LDA on r²SCAN+rVV10 geometries predicts that an unsupported 6-cation-layer Hf0.5Zr0.5O2 (001) slab cleaved from the antipolar Pbca phase (indexed on a 10.0 × 5.2 × 5.1 Å cell, Hf and Zr in alternate planes, bare, doped with 1 Ge for Hf per 53 Å² cell, dopants in the outermost cation layer) (remark: the same calculation in r2SCAN+rVV10 missed its lab check) has a Ge segregation energy relative to the film centre, negative when favourable of -1.148 eV per Ge.